DFT results

* monoclinic BaPtCuBi2 (space group P2_1/m, monoclinic): r2SCAN+rVV10 plasma energy ħω_p 3.48 eV, vF,rms 5.66 ×10⁵ m/s, figure of merit ρ0λ 24.8 ×10⁻¹⁶ Ω m², ωp,min 2.59 eV, maximum plasma energy ħω_p 4.10 eV, electrical resistivity times electron mean free path (ρ·λ) for transport along the best axis 19.2 ×10⁻¹⁶ Ω m²
* orthorhombic TiNbRu (space group Cmcm, orthorhombic): DFT (r2SCAN) plasma energy ħω_p 4.89 eV, vF,rms 6.02 ×10⁵ m/s, figure of merit ρ0λ 12.9 ×10⁻¹⁶ Ω m², ωp,min 3.37 eV, maximum plasma energy ħω_p 5.58 eV, electrical resistivity times electron mean free path (ρ·λ) for transport along the best axis 10.2 ×10⁻¹⁶ Ω m²
* tetragonal RhPdAl2 (space group P4/mmm, tetragonal): DFT (r2SCAN) plasma energy ħω_p 6.61 eV, vF,rms 7.46 ×10⁵ m/s, figure of merit ρ0λ 9.00 ×10⁻¹⁶ Ω m², ωp,min 5.04 eV, maximum plasma energy ħω_p 7.27 eV, electrical resistivity times electron mean free path (ρ·λ) for transport along the best axis 7.24 ×10⁻¹⁶ Ω m²
* rhombohedral Sc3Pt4 (space group R-3, rhombohedral): DFT (r2SCAN) plasma energy ħω_p 3.07 eV, vF,rms 4.04 ×10⁵ m/s, figure of merit ρ0λ 22.6 ×10⁻¹⁶ Ω m², ωp,min 2.98 eV, maximum plasma energy ħω_p 3.11 eV, electrical resistivity times electron mean free path (ρ·λ) for transport along the best axis 22.5 ×10⁻¹⁶ Ω m²